[r²SCAN] Ca₆HfSe₅S₃ (space group Fmm2, No. 42): volume = 26.1 A^3/atom
[PBEsol] MgAgAl₄ (space group C2/m, No. 12), biaxial ε_∥ = +0.8%, (001) plane (remark: without LO-TO splitting): top zone-centre optical mode = 308 cm-1